First-principles data

crystal & system & theory & remark & result & experiment \\
\hline
In0.9375Ga0.0625P0.5Sb0.5/AlGaSb (Al content 81.25%) heterojunction grown on GaSb(001) & - & HSE06 + SOC & - & CBM of Al0.8125Ga0.1875Sb relative to In0.9375Ga0.0625P0.5Sb0.5 0.858 eV; VBM of In0.9375Ga0.0625P0.5Sb0.5 relative to Al0.8125Ga0.1875Sb -0.006 eV; calculated bandgap of In0.9375Ga0.0625P0.5Sb0.5 0.519 eV; calculated bandgap of Al0.8125Ga0.1875Sb 1.371 eV & - \\
GaN covered by Y0.8Zr0.2O0.97N0.42 & - & r2SCAN with hybrid band edges & a learned potential made the glass & VBM of GaN relative to Y0.8Zr0.2O0.97N0.42 -0.40 eV & - \\
P63/mmc Hf(0001) on P21/m ZrSe3(001) & - & r2SCAN+rVV10 & - & minimum interfacial distance 2.53 angstrom; potential step due to the interface dipole -0.08 eV & - \\
In_Si at the NiSi(100)/Si(111) interface & 1.3×10¹⁴ per cm² & r2SCAN & an idealized interface; this method failed its lab check & n-SBH shift relative to the undoped interface 0.04 eV & - \\
Mo2N on Si(001) & - & r2SCAN & - & γ_int 1.20 J m-2 & - \\
N in place of Si at the interface of Ti5Si3(10-11) on Si(001) & 1.69×10¹⁴ per cm² & HSE06 & another sort of site lies lower; an idealized interface; the same calculation in r2SCAN failed its lab check & n-SBH shift relative to the undoped interface 0.01 eV & - \\
Mo(110)/AlN(10−10) interface & - & r2SCAN+rVV10 & - & interfacial distance 2.11 angstrom & - \\
amorphous SiO2 on Ge7Sn & - & dielectric-dependent PBE0 & a learned potential made the glass; this method failed its lab check & calculated insulator band gap 9.830 eV & - \\
crystalline MoNb on amorphous Al2O3 with 2 O/nm² between them & - & r2SCAN & a learned potential made the glass; this method failed its lab check & eWF 4.073 eV & - \\
bilayer of TaFeSe3 & - & r2SCAN+rVV10 & - & k_n 55.6 GPa/nm; shear-mode force constant per unit area 20.1 GPa/nm; interlayer gap d_gap (nucleus to nucleus) 2.169 angstrom & - \\
Pm-3m ZrIr3(110) on a Fd-3m La2Zr2O7(110) substrate & - & r2SCAN+rVV10 & this method failed a lab check: work of separation & interface separation energy 1.50 J m-2 & - \\
P-4m2 AlInP2(112) [zincblende (110)]/Fd-3m Ge(110), coincidence cell 2 & - & HSE06 & not checked against measurements & VBM of AlInP2 relative to Ge -1.18 eV; CBM of AlInP2 relative to Ge 0.29 eV & - \\
SiO2 with a Mg3Zr overlayer & - & r2SCAN & a learned potential made the glass & eWF 3.345 eV; Φ_m of the separated electrode 3.339 eV & - \\
Zr_Pt at the PtSi(001)/Si(001) interface & 0.84×10¹⁴ per cm² & r2SCAN & an idealized interface; this method failed its lab check & interstitial energy in the silicon interior with respect to the main interface site 4.16 eV; relative energy of the impurity substituting for Pt at the interface, referenced to the main interface site 0.85 eV; E(Pt site, PtSi atomic layer 3) − E(main interface site) 0.30 eV; relative energy E_rel at the platinum site in the 4th atomic plane of PtSi (main interface site as reference) 0.00 eV; E(Pt site, bulk PtSi) − E(main interface site) 1.61 eV & - \\
Pm-3m ScRh3(111) on a C2/m Pt3Si(110) substrate & - & r2SCAN+rVV10 & - & interface separation energy 4.45 J m-2; minimum interfacial distance 2.44 angstrom; ΔΦ (ScRh3 relative to Pt3Si) -1.16 eV & - \\
4H-SiC covered by Sc0.5Ta0.5O1.71N0.19 & - & dielectric-dependent PBE0 & a learned potential made the glass & calculated insulator band gap 5.025 eV & - \\
Al(111)/AlF3(11−20) interface & - & r2SCAN+rVV10 with HSE06 band edges & - & Schottky barrier height for electrons 1.12 eV & - \\
In(101) on SiC(110) (zinc blende structure) & - & r2SCAN+rVV10 & this method failed its lab check & work of interfacial separation per unit area 1.77 J m-2; W_ad (capped at 2γ_metal) 1.03 J m-2; angle of contact 0 degrees & In on SiC: work of adhesion = 0.175 J/m² (1073 K, liquid metal) \\
F-43m CdS(110)/Pnma Sr3SiO(100) & - & r2SCAN+rVV10 with HSE06 band edges & - & VBM of CdS relative to Sr3SiO -1.73 eV; CBM of CdS relative to Sr3SiO -0.31 eV & - \\
F-43m GaAs(100)/I-42d ZnSiAs2(100), coincidence cell 3 & - & r2SCAN+rVV10 with HSE06 band edges & not checked against measurements & VBM of GaAs relative to ZnSiAs2 0.12 eV; CBM of GaAs relative to ZnSiAs2 -0.27 eV & - \\
Ir(001)/polar orthorhombic hafnia-type HfO2(100) interface & - & r2SCAN+rVV10 & - & interfacial distance 1.53 angstrom & - \\
Cl interstitial at the Al(001)/Ge(001) interface & 1.55×10¹⁴ per cm² & HSE06 & another sort of site lies lower; a lone dopant may differ; an idealized interface; the same calculation in r2SCAN failed its lab check & partitioning energy (bulk Al minus bulk Ge) 0.41 eV; n-SBH shift relative to the undoped interface 0.09 eV & - \\
Pnma CuSbS2(100) on an I222 Ag2BaSnSe4(001) substrate & - & r2SCAN+rVV10 & - & interface separation energy 0.36 J m-2; minimum interfacial distance 2.62 angstrom; potential step due to the interface dipole 0.21 eV & - \\
Si(001) contacted by Y5Si3, with Zr segregation & - & r2SCAN & - & γ_int 0.15 J m-2 & - \\